Simulation summary

We ran r2SCAN meta-GGA on magnesium dissolved at low concentration in tetragonal Sc₂Ru₅GaSi₂ (space group P4/mbm, No. 127) (remark: it replaces Sc) and found that its heat of solution at saturation is 0.29 eV and its change of volume is -1.6 Å³ per solute atom.

We ran r²SCAN with HSE06 band edges on K on Ba's site in Ba2(BO3)Br (space group P-3m1) (site 2d at 1/3 2/3 0.7) (remark: further charges may be stable) and found that its transition level above valence band (0/-1) is 1.06 eV and its transition level below conduction band (0/-1) is 3.83 eV.

When the (010) surface of MnGa2TeO8 (space group Cmmm) (ending in 2 O over MnGa2TeO4) is calculated with r²SCAN+U, the outer atoms move out from slab middle (O) is 0.03 Å.

We ran HSE06 hybrid DFT on the (110) surface of monoclinic AlCl₃ (space group C2/m, No. 12) (terminated by Cl over Al, from the bulk band edges) and found that its ionization energy is 9.85 eV.

We ran r²SCAN with HSE06 band edges on Al on Si's site in pyrochlore Sc2Si2O7 (space group Fd-3m) (remark: further charges may be stable) and found that its emission width at 300 K (electron capture at charge 0) is 0.72 eV.

When O migration by the vacancy mechanism in Ba2HfO4 (space group Pbam) (charge: -2, path: the easiest that leads in all three directions) is calculated with r²SCAN on a learned potential's paths, the migration barrier in all three directions is 1.54 eV.

We ran r2SCAN meta-GGA on lanthanum dissolved at low concentration in rhombohedral Ca₂Zn₁₅Ga₂ (space group R3̄m, No. 166) (remark: it replaces Ca; with a chemical potential of -1.33 eV for the replaced atom) and found that its heat of solution from its element is -2.15 eV.

We ran r2SCAN meta-GGA on the (110) surface of cubic Zr₃Zn₃N (space group Fd3̄m, No. 227) (terminated by Zr₂Zn₃N over Zn and, on the other side, terminated by Zn over 2 Zr) and found that its mean surface energy is 1.93 J/m² and its mean tensile surface stress averaged over directions is 1.7 N/m.